First-principles data

InGa6As6Sb in R3m, at 8 GPa | DFT-r2SCAN | volume change: -9.311 %
Sb₂RuFeO₆ in Cm, #8, under uniaxial strain of -1.5% in the [100] direction | DFT-r2SCAN | a-axis lattice constant: 5.718 Å | length of lattice vector b: 5.709 Å | unit-cell edge length c: 8.140 Å | calculated density: 6.208 g/cc | mean distance to the closest neighbouring atom: 1.985 Å | shortest Ru–neighbor distance in the first coordination shell: 2.016 Å
MnRu2PtNi4 in P4/mmm | SevenNet-0 (machine-learned potential) | G_VRH: 69.98 GPa | E_VRH: 188.9 GPa | elastic stiffness constant C11: 296.0 GPa | elastic stiffness constant C12: 214.6 GPa | elastic stiffness constant C13: 176.6 GPa | elastic stiffness constant C33: 216.3 GPa
Ti4CdSiC2 in P-6m2 | DFT-PBEsol | elastic stiffness constant C33: 272.6 GPa | elastic stiffness constant C44: 77.95 GPa | ν_VRH: 0.239 | longitudinal sound velocity vl (polycrystalline): 7.073 km/s | isotropic aggregate VS: 4.141 km/s | ΘD (elastic): 573.3 K
GaAlCu₃NiHf₂ in P3m1, #156, +2.25% biaxial strain parallel to (0001), zero out-of-plane strain | vdW-DF-C09 | density of electronic states g(E) within roughly 0.4 eV on either side of the Fermi level: 0.433 states/eV per atom
Ga₂In₄N₅As in P3m1, #156 | DFT-HSE06 | density of electronic states g(E) within roughly 0.4 eV on either side of the Fermi level: 0.097 states/eV per atom
SnCdCu₂SeTe₃ in Cm, #8 | optB88-vdW | calculated band gap: 0.00 eV
PbCsSb in P6₃mc, #186 | DFT-r2SCAN | hole eff. mass (directional harmonic avg.): 0.339 m0 | G_VRH: 10.66 GPa | E_VRH: 27.06 GPa | elastic stiffness constant C11: 33.07 GPa | elastic stiffness constant C12: 14.63 GPa
Cd3Dy in Fm-3m | DFT-PBEsol (remark: not the ground state; doubtful: the cells may be in different spin or electronic states, so their differences needn't come from the stated change) | ΔEf: -0.30 eV atom⁻¹
La₃SrTe₄ in Cmmm, #65 | DFT-PBEsol | average volume per atom: 33.2 Å3/atom
Ga3Al2N3Sb2 in Cm | SevenNet-l3i5 (machine-learned potential) | average volume per atom: 17.8 Å3/atom
UVC2 in Pnma, +2.25% uniaxial strain along [001] | r2SCAN+SOC | density of electronic states g(E) within roughly 0.4 eV on either side of the Fermi level: 1.028 states/eV per atom